{"formula": "Al₄LaPt₂", "sg": "#62", "xc": "r²SCAN", "Drude plasma frequency [eV]": 3.60, "root mean square (RMS) electron velocity on the Fermi surface [×10⁵ m/s]": 5.14, "ρ_0 × λ [×10⁻¹⁶ Ω m²]": 20.6, "lowest plasma frequency ω_p [eV]": 2.46, "maximum plasma energy ħω_p [eV]": 5.10, "ρλ along the most favorable axis [×10⁻¹⁶ Ω m²]": 11.1}